Computed values

harmonic transition-state theory on r2SCAN+rVV10//rev-vdW-DF2 predicts that the reaction SiH2F2* → SiH2F* + F* on Co/Si-terminated CoSi2(110) (remark: the same calculation in rev-vdW-DF2 missed its lab check on barriers; a lower path, on which other bonds change too, may exist; it probably has a faster way to split; a reactant or product has no intact minimum) has a log10 of the backward rate constant in site⁻¹ s⁻¹ at 300 °C and unit coverages of -1.1.
r2SCAN meta-GGA predicts that Zn at the Σ7 (321)[-111] symmetric tilt grain boundary in fcc Ir (one solute atom per 0.83 nm²) (remark: only its sign was checked against measurements) has a solute-induced change in the work of separation per solute atom in the Rice-Wang model, solute staying where cleavage leaves it (negative = embrittling) of -0.65 eV and a solute-induced change in work of separation, without solute migration to a more stable surface site of -0.13 J/m2.